compound & space group & method & result \\
\hline
Au₁₂MgPd₃ & #123 & r²SCAN & mean Bader charge (Mg) 1.65 e; mean Bader charge (Pd) 0.07 e; mean Bader charge (Au) -0.16 e \\
C₁₆H₂₄CaN₆O₁₀S₄ & #2 & r2SCAN+rVV10 & mean Bader charge (Ca) 1.68 e; mean Bader charge (C) 0.17 e; mean Bader charge (O) -1.36 e; mean Bader charge (N) -0.98 e; mean Bader charge (H) 0.36 e; mean Bader charge (S) 1.61 e \\
ordered Hg₀.₅Zn₀.₅Se & #62 & r2SCAN+rVV10 & mean Bader charge (Hg) 0.44 e; mean Bader charge (Zn) 0.82 e; mean Bader charge (Se) -0.63 e \\
CaPd2Al5 & Immm & r²SCAN & mean Bader charge (Ca) 1.41 e; mean Bader charge (Pd) -3.54 e; mean Bader charge (Al) 1.13 e \\
Ti6AlP2 & P-62m & r²SCAN & mean Bader charge (Ti) 0.97 e; mean Bader charge (Al) -1.73 e; mean Bader charge (P) -2.04 e \\
Bi₁₂O₂₀V & #197 & r2SCAN+U & mean Bader charge (Bi) 1.85 e; mean Bader charge (V) 2.22 e; mean Bader charge (O) -1.22 e \\
Ga₂O₅Ti & #15 & r²SCAN & mean Bader charge (Ga) 2.02 e; mean Bader charge (Ti) 2.38 e; mean Bader charge (O) -1.28 e \\
magnesium hafnate & #62 & r²SCAN & mean Bader charge (Mg) 1.76 e; mean Bader charge (Hf) 2.71 e; mean Bader charge (O) -1.49 e \\
ordered Sr₀.₇₅Ca₀.₂₅Rh₂ & #160 & r²SCAN & mean Bader charge (Sr) 1.28 e; mean Bader charge (Ca) 1.35 e; mean Bader charge (Rh) -0.65 e \\
NpPt₅Si & #123 & r²SCAN & mean Bader charge (Np) 1.69 e; mean Bader charge (Pt) -0.63 e; mean Bader charge (Si) 1.47 e \\
GaIrPdZn & #216 & r²SCAN & mean Bader charge (Ir) -0.96 e; mean Bader charge (Pd) -0.38 e; mean Bader charge (Zn) 0.59 e; mean Bader charge (Ga) 0.75 e \\
BiIrMg₂ & #123 & r²SCAN & mean Bader charge (Mg) 1.57 e; mean Bader charge (Ir) -2.44 e; mean Bader charge (Bi) -0.70 e \\
Pd6CuGa5 & P2/m & r²SCAN & mean Bader charge (Pd) -0.53 e; mean Bader charge (Cu) 0.22 e; mean Bader charge (Ga) 0.60 e \\
AuFe₂La₆ & #71 & r²SCAN & mean Bader charge (La) 0.76 e; mean Bader charge (Fe) -1.27 e; mean Bader charge (Au) -2.00 e \\
BiNO₅Sr & #8 & r²SCAN & mean Bader charge (Sr) 1.67 e; mean Bader charge (Bi) 1.84 e; mean Bader charge (N) 0.89 e; mean Bader charge (O) -0.88 e \\
CoLa₈NiRu₂ & #10 & r²SCAN & mean Bader charge (La) 0.93 e; mean Bader charge (Co) -1.75 e; mean Bader charge (Ni) -1.69 e; mean Bader charge (Ru) -1.98 e \\